| Formula | System | Method | Remark | ¹⁷⁷Hf isotropic hyperfine parameter a_iso [MHz] | Dipolar ¹⁷⁷Hf hyperfine coupling constant T (A∥ = a_iso + 2T) [MHz] |
|---|---|---|---|---|---|
| baddeleyite-type HfO2 | Sn-W pair (Sn_Hf–W_Hf), charge +1, spin 1/2, about C1 symmetry, nucleus: Hf with 7 O at 2.03 to 2.23 Å, 3.43 Å from the atom with the most spin | hybrid DFT (HSE06) | hardly checked against measurements for such a metal; the isotropic part lacks core polarization | 26.0 | 0.98 |